{"compound": "V2IrKO8", "space_group": "C2/m", "system": "193Ir Mössbauer resonance", "method": "DFT-r2SCAN", "ΔEQ(Ir) [mm/s]": -1.96, "Vzz(Ir) [×10²¹ V/m²]": -11.9, "EFG asymmetry parameter η at the Ir site": 0.66}
{"compound": "Ir2TiZr2", "space_group": "Immm", "system": "193Ir Mössbauer resonance", "method": "DFT-r2SCAN", "ΔEQ(Ir) [mm/s]": -2.31, "Vzz(Ir) [×10²¹ V/m²]": -14.7, "EFG asymmetry parameter η at the Ir site": 0.31}
{"compound": "YPd2Au4", "space_group": "I4/mmm", "system": "197Au Mössbauer spectrum", "method": "DFT-r2SCAN", "ΔEQ(Au) [mm/s]": 2.35, "Vzz(Au) [×10²¹ V/m²]": 20.3, "EFG asymmetry parameter η at the Au site": 0.76}
{"compound": "AuPd14Y", "space_group": "P4/mmm", "system": "197Au Mössbauer resonance", "method": "DFT-r2SCAN", "ΔEQ(Au) [mm/s]": 0.16, "Vzz(Au) [×10²¹ V/m²]": 1.51, "EFG asymmetry parameter η at the Au site": 0.00}